Computed values

N2H4 adsorbed on Mo(110) precovered with 2.9 (CH3)3CN per nm², 1.75 nm² cell
functional: rev-vdW-DF2
d_min(N–Mo), adsorbate N to surface Mo: 2.27 Å
r(N–H) within the adsorbate: 1.03 Å
length of the N–N bond in the adsorbed state: 1.45 Å